Calculated properties

When a surface Ta atom (bonded to 10 Ta, and to 2 C and 2 O of the adsorbate; level with the adsorbate-free surface's top heavy atom) beside the adsorbed product of the step Mo(CO)6 → Mo(CO)5* + CO* on bare Ta(110) (coverage 0.81 per nm²) is calculated with r2SCAN+rVV10 (remark: the product may have lower forms), the shortest Ta-Ta bond distance is 2.81 Å, the length of the longest tantalum–tantalum bond is 3.33 Å, the closest Ta–C contact distance to the adsorbate is 2.21 Å, the length of the longest tantalum–carbon bond to the adsorbed species is 2.22 Å, the closest Ta–O contact distance to the adsorbate is 2.30 Å and the length of the longest tantalum–oxygen bond to the adsorbed species is 2.32 Å.
We ran hybrid DFT (HSE06) on Ga vacancy point defect near the junction of InP(001) and In₀.₅Ga₀.₅As lattice-coherent with it in the plane (5.2 Å inside the In₀.₅Ga₀.₅As layer from interface no. 1, 4-fold As coordination) (remark: one site in one model; the defect moves or rebonds away from this site) and found that its net spin magnetic moment in charge state +3 is 0.00 μB and its closest As–As distance across the vacancy at charge +3 is 2.46 Å.
We ran LAK on r2SCAN geometries on an O atom (bonded to 3 In and 1 Zn; 2.74 Å from the defect) at an O vacancy holding two H (charge 0; as two H on metals; the missing O was bonded to 3 In and 1 Zn; nearest metals In at 2.0 Å, In at 2.1 Å, In at 2.4 Å, Zn at 2.7 Å and In at 3.3 Å) in amorphous oxide of In and Zn in the atomic ratio 2:1 (remark: such values missed their lab check; a learned potential made the glass) and found that its ¹⁷O quadrupole coupling C_Q (eQV_zz/h) is 1.92 MHz.
When Zn_5 on clean RuAl(110) (most stable configuration found, no reaction with the surface) is calculated with DFT (PBEsol) (remark: the same calculation in r2SCAN+rVV10 missed its lab check), the island binding energy per atom with respect to well-separated adatoms (> 0 if bound) is 0.12 eV, the formation energy per atom with respect to bulk metal is -0.48 eV, the E_b/n relative to isolated gas-phase atoms (positive = bound) is 2.06 eV and the energy required to break up into separate 3- and 2-atom clusters on the surface is -0.11 eV.